Simulation summary

Within RPBE, Mo Σ5 (001) twist GB (bcc) with O (one impurity atom per 0.99 nm²) (remark: only its sign in r2SCAN was checked against measurements) is found to have a Rice-Wang change in work of separation per solute atom, solute at its most stable site on either fracture surface (negative if embrittling) of -1.40 eV.
the reaction Al(CH3)2* + TiBr4* → Al(CH3)2Br* + TiBr3* on the Al-terminated Al3Ti(110) surface was studied in RPBE//rev-vdW-DF2 (remark: the program warned about an electronic state; further bonds break past the saddle), where its activation energy relative to the separately adsorbed reactants equals 0.44 eV.
Within harmonic transition-state theory on optB88-vdW//rev-vdW-DF2, the elementary step Ta(NH)Br3(ad) → TaBr3(ad) + NH(ad) on ε-TaN(10-11) terminated by N atoms (remark: the same calculation in rev-vdW-DF2 missed its lab check on barriers; the saddle has no imaginary mode on a rigid slab; the barrier may be too low, as DFT didn't follow the whole path) is found to have a log10(k1/s⁻¹), forward step, T = 200 °C of 7.0, a log10(k1/s⁻¹), forward step, T = 300 °C of 8.0, a log10(k1/s⁻¹), forward step, T = 400 °C of 8.7 and a 300 °C reverse rate constant per site at unit coverages, log10(k/s⁻¹) of 5.8.
the F-43m SiGe host with bismuth incorporated at 3.12% of the germanium lattice positions (7.3×10²⁰ cm⁻³) (ordered alloy host at its undoped r2SCAN lattice constants, with a periodic neutral impurity array) was studied in r2SCAN (remark: the same calculation in HSE06 missed its lab check), where its relative SOC correction to m_opt for the undoped host with rigid bands at the same electron concentration n equals 0.0 %.
Within PBE0-D3(BJ)/SMD//B3LYP-D4, the Si-N bond-breaking reaction in wet etching of silicon nitride by aqueous HF plus H3O⁺ (cluster model SiF3-N(SiH3)2) (with 3 extra water molecules treated explicitly, 1 mol L⁻¹ preassembled etchant, via an associative pathway) (remark: this method missed its lab check; ωB97M-V's Si-N barriers are far below those from measured etch rates) is found to have a ΔG‡ at 25 °C (maximum rise in G from the reactants or any prior minimum) of 53.9 kJ mol⁻¹ and a log10 k (Eyring, per bond, k in s⁻¹, 25 °C, 1 M preassociated etchant) of 3.3.
Within transition-state theory on rev-vdW-DF2//r2SCAN+rVV10, the etch step (*Ge)(*GeH)(*Si)SiH + HF(g) → (*Ge)(*GeH)SiHF + *SiH (HF breaking the Si-Si back bond) on H/Si0.5Ge0.5(100)-(2×1) at a coverage of one H on each dimer atom (reacting Si initially bonded to H (1.49 Å), Si (2.36 Å), Ge (2.40 Å) and Ge (2.45 Å), breaking the 2.36 Å bond, cell area 1.22 nm²) (remark: r2SCAN+rVV10 missed its lab check on barriers; one random arrangement of the alloy) is found to have a log10 of the elementary-step rate per free surface site in s⁻¹ from the gas at p = 1 Torr and T = 25 °C of -17.1, a log10 of the elementary-step rate per free surface site in s⁻¹ from the gas at p = 1 Torr and T = 250 °C of -8.4, a log10 of the elementary-step rate per free surface site in s⁻¹ from the gas at p = 1 Torr and T = 600 °C of -3.6, a log10 of the rate constant in s⁻¹ for reaction from the adsorbed state at 25 °C of -11.0 and a log10 of the rate constant in s⁻¹ for reaction from the adsorbed state at 250 °C of -1.1.
A Zn atom (neighbours O at 1.93, 1.97, 2.06 and 2.19 Å; H at 1.72 Å; nearest metal Ga at 2.93 Å; 1.72 Å from the defect) at interstitial H (charge 0; as H on metal; nearest metals Zn at 1.7 Å, Ga at 2.3 Å, Ga at 2.6 Å, Ga at 2.9 Å and Ga at 3.0 Å) in amorphous oxide with a metal composition of In:Ga:Zn = 1:2:1 was studied in LAK on r2SCAN geometries (remark: a learned potential made the glass; the isotropic part lacks core polarization; this form is never the stable one in HSE06), where its ⁶⁷Zn Fermi contact coupling constant equals -46.4 MHz, its ⁶⁷Zn hyperfine coupling Axx (smallest-magnitude principal value) equals -24.9 MHz, its ⁶⁷Zn hyperfine tensor eigenvalue of second-largest magnitude equals -50.4 MHz and its ⁶⁷Zn hyperfine principal value (largest in magnitude) equals -63.9 MHz.
Within r2SCAN ΔSCF on r2SCAN+rVV10 geometries, a Hf atom (in Cl3Hf; bonded to 3 Cl, and to 3 O of the surface) of the adsorbed product of the step O-H* + HfCl4 → O-HfCl3* + HCl on α-quartz SiO2(10-10) with 7.6 vicinal silanols per nm² (0.76 nm⁻² coverage) (remark: not checked against measurements; the product may have lower forms; less sure for a transition metal in a compound) is found to have a Hf 4f7/2 BE shift from Hf with 4 bonded Cl neighbors in HfCl4 vapor of -1.04 eV, an initial-state term of ΔEB(Hf 4f7/2) relative to Hf attached to 4 Cl in HfCl4 gas of -0.33 eV and a screening contribution to the Hf 4f7/2 binding energy shift with respect to Hf bound to 4 Cl atoms in gaseous HfCl4 of -0.71 eV.
Within r2SCAN ΔSCF on r2SCAN+rVV10 geometries, an F atom (in CHF2; bonded to C; one of 2 alike) of reacted CF2 (turned into CHF2 (with H from the slab, on Si)) on hydrogen-passivated Si(111) surface with one H per outermost Si atom (0.87 nm⁻² coverage) (remark: not checked against measurements; other products may be lower) is found to have a F 1s binding energy minus that of F bonded to C in gaseous CF2 of -4.24 eV, a F 1s BE shift, initial-state part (reference: F bonded to C in gas-phase CF2) of -1.93 eV and a F 1s BE shift due to final-state effects, referenced to F bound to C in CF2 vapor of -2.31 eV.
Within HSE06 on r2SCAN+rVV10 geometries, polar orthorhombic (Pca21) ZrO2 with Ba on 3.12% of the cation sites and compensating vacancies on 1.56% of the O sites ((001) film, equibiaxial strain -2%, one SQS realization, cell contents Zr31BaO63) (remark: not checked against measurements) is found to have a calculated band-gap energy (counting any defect levels) of 5.36 eV.
Within r2SCAN ΔSCF, the P_N–P_N complex in wurtzite gallium mononitride (charge +2, atom: P with 4 Ga at 2.26 to 2.53 Å and 1 P at 2.33 Å, part of the defect) (remark: such values missed their lab check, which had only other elements) is found to have a P 2p core-level binding energy shift relative to substitutional P on the Ga site in charge state +2 of -4.03 eV, an initial-state contribution to the P 2p core-level shift relative to substitutional P on the Ga site in charge state +2 of -3.26 eV and a P 2p XPS shift due to final-state effects (referenced to phosphorus substituting for gallium in the +2 charge state) of -0.77 eV.
gaseous TaEtF4 was studied in PBE0-D3(BJ), where its electric dipole moment equals 1.98 D, its highest occupied molecular orbital (HOMO) energy equals -8.85 eV, its calculated ΔE_HOMO-LUMO equals 6.67 eV, its zero-point vibrational correction equals 192.2 kJ mol⁻¹, its S° at T = 298 K equals 413 J/(mol K) and its harmonic frequency of the strongest IR band equals 650 1/cm.